First-principles data

crystal, symmetry, case, theory, remark, result
bismuthinite (Bi2S3), Pnma, "Bi migration by the vacancy mechanism, charge: 3, path: the easiest", r2SCAN+rVV10 on a learned potential's paths, -, diffusion energy barrier 1.41 eV
LuOBr, P4/nmm, "(0 0 1) slab, outermost layer Br, subsurface Lu", r2SCAN+rVV10, -, cleavage energy Ecl 18.5 meV/Å^2; isotropic surface stress f (tensile positive) 0.2 N/m
sinoite (Si2ON2), -, "neutral missing N atom, in the nitrogen-rich limit", DFT-r2SCAN, -, ΔEf without atomic relaxation 6.71 eV; total magnetic moment change ΔM 1 μB
wolframite-type ScTaO4, -, "missing Ta atom, growth conditions most conducive to defect formation", r2SCAN with HSE06 band edges, further charges may be stable, "E_f(q = 0, EF = E_VBM) 7.61 eV; E_f(q = -1, EF = E_VBM) 9.78 eV; E_f(q = -2, EF = E_VBM) 12.19 eV; E_f(q = -3, EF = E_VBM) 15.03 eV; E_f(q = -4, EF = E_VBM) 17.43 eV; E_f(q = -5, EF = E_VBM) 19.93 eV"